Computed values

Compound  Space group  System  Method  Remark  Surface energy per unit area [J/m²]
BaZn2AlGe  I4mm  (1 0 0) slab, 11.1 Å film  hybrid DFT (HSE06)  doubtful: it includes the strain energy of another functional's geometry  0.79
FeIr2Pd  R-3m  (11-20) slab, 5.4 Å film  vdW-DF  doubtful: it includes the strain energy of another functional's geometry  2.34
TiMo3  Fm-3m  (1 1 0) slab, 4.4 Å film  PET-OMAD-S (machine-learned potential)  -  2.66
ScAlGe  Cmcm  (0 1 0) slab, 4.9 Å film  DFT (PBEsol)  -  1.34